{"formula": "Mg2Si2P3As", "sg": "C2", "case": "Bi substituting for As, 1 in 8", "xc": "LDA", "remark": "doubtful: it includes the strain energy of another functional's geometry", "substitution energy E_sub [eV]": 1.2}
{"formula": "Ir4LaGe6", "case": "film with its surfaces parallel to the (001) planes, ~9 Å thick, indexed on the ordered crystal's axes", "xc": "HSE06", "remark": "doubtful: this k-mesh is coarse for a metal", "work function φ [eV]": 4.8}